Computed values

According to PBEsol, Rb3AgNa2Li2Te4 (space group Fmm2) has a volume per atom of 32.2 Å³ per atom. According to r²SCAN+rVV10, WNbS4 (space group Cm) has a volume per atom of 18.7 Å³ per atom. At the TASK level, C10O10Re2 (space group C2/c) shows a theoretical min. direct gap of 3.562 eV. At the MACE-MPA-0 (machine-learned potential) level, Co2Sn3 (space group P-4c2) (-2% biaxial strain in the (001) plane) shows a volume per atom of 17.8 Å³ per atom. According to optB88-vdW+SOC, Pd5Co (space group Cmmm) has a total magnetic moment per atom of 0.61 μB/atom. According to rVV10, thiourea (CH4N2S) phase VI (at a pressure of 3 GPa) has a volume per atom of 9.1 Å³ per atom. According to r²SCAN+rVV10, NbSnS2Se2 (space group C2/m) (+4.5% shear strain between [010] and [001]) has an electronic DOS in a window of about ±0.2 eV centered on the Fermi energy of 0.419 states/eV per atom. At the BLYP level, NiCoSi2 (space group P2_1) (remark: doubtful: the average over energy may be far from the value at the Fermi level itself, and can even change the other way) shows an electronic DOS in a window of about ±0.2 eV centered on the Fermi energy of 0.402 states/eV per atom. At the HSE06 level, MnLi2Cl4 (space group I-42m) (spiral order, spins rotating in 120° steps) shows a largest local magnetic moment (spin contribution) of 4.508 Bohr magnetons and an energy relative to the solution from a ferromagnetic initial guess of -0.499 meV per Mn atom. According to PBEsol, PtCu2Ti (space group P4/mmm) (in the TiRu2Pt lattice) has a total magnetic moment per atom of 0.15 μB/atom. At the HSE06+BSE level, LiSeAsS (space group Cm) (+0.5% (100) biaxial strain) shows a median of the energy distribution of optical transitions of 1.642 eV. According to PBEsol, Al4Ag5 (space group P-1) (uniaxially strained by +1.5% along [001]) has an electronic DOS in a window of about ±0.2 eV centered on the Fermi energy of 0.221 states/eV per atom, an E_strain of 1.473 meV per atom and a uniaxial stress (tension positive) of 2.037 GPa. At the r²SCAN+D3(BJ) level, C4H9PO4S (space group Pc) shows a volume per atom of 10.6 Å³ per atom. According to HSE06, FeLaO3 (space group Imma) has a theoretical bandgap of 3.67 eV. At the PBEsol level, BaIrRhO6 (space group P312) (at 8 GPa) shows a volume per atom of 13.5 Å³ per atom. At the BEEF-vdW level, CoBaSeSO8 (space group Cm) (FM configuration) shows a theoretical bandgap of 0.67 eV.